With r²SCAN with half a core hole, we obtain for an O atom (neighbours Ga at 1.81 Å (which has 4 O), Ga at 1.83 Å (4 O), Zn at 2.04 Å (4 O); 2.28 Å from the defect) at an O vacancy (charge +2; the missing O was bonded to 1 Ga and 3 Zn; nearest metals Zn at 2.0 Å, Zn at 2.3 Å, Zn at 2.5 Å, Ga at 3.2 Å and Ga at 3.2 Å) in amorphous Ga-Zn oxide (Ga:Zn = 1:1) (1 eV broadening, energy scale calibrated to ZnO's measured peak) (remark: such values missed their lab check; a learned potential made the glass; includes a lasting rearrangement of the glass) an onset of the O K-edge absorption (where the cross-section reaches 0.25 Mb) of 532.14 eV, a centroid of the O K-edge absorption (over 528 to 548 eV) of 539.32 eV, a peak energy of the O K-edge absorption (1st of 4 peaks) of 536.2 eV, a peak energy of the O K-edge absorption (2nd of 4 peaks) of 538.2 eV, a peak energy of the O K-edge absorption (3rd of 4 peaks) of 540.8 eV and a peak energy of the O K-edge absorption (4th of 4 peaks) of 544.7 eV.